Computed values

| formula | case | functional | remark | lower bound of log10 of the TiN(100)-to-Si3N4 uptake-rate ratio at 150 °C | lower bound of log10 of the TiN(100)-to-Si3N4 uptake-rate ratio at 250 °C | lower bound of log10 of the TiN(100)-to-Si3N4 uptake-rate ratio at 350 °C | upper limit of the common logarithm of the ratio of the uptake rate on the (100) surface of TiN to that on Si3N4 at 150 °C | upper limit of the common logarithm of the ratio of the uptake rate on the (100) surface of TiN to that on Si3N4 at 250 °C | upper limit of the common logarithm of the ratio of the uptake rate on the (100) surface of TiN to that on Si3N4 at 350 °C |
|---|---|---|---|---|---|---|---|---|---|
| adsorbate-free TiN(100) versus a-Si3N4 with coverages of 4.3 NH2 nm⁻² and 4.3 NH nm⁻² | initial uptake of tricarbonyl(2,3-dimethylbutadiene)ruthenium after the inhibitor ethanol (100 Pa; a full layer wherever it stays), partial pressure of the precursor: 10 Pa | transition-state theory on optB88-vdW//r2SCAN+rVV10 (no better than guessing on published processes) | r2SCAN+rVV10 missed its lab check on sticking probabilities; first steps on ideal surfaces, not a film's selectivity; one patch of a glass that a learned potential made; the limits are for a further step that takes 1 s or no time; the slab has a lower form; this approach missed its lab check on selectivity; uptake on Si3N4 is rough; uptake on TiN(100) is rough | -15.3 | -15.4 | -15.5 | -9.6 | -8.2 | -7.3 |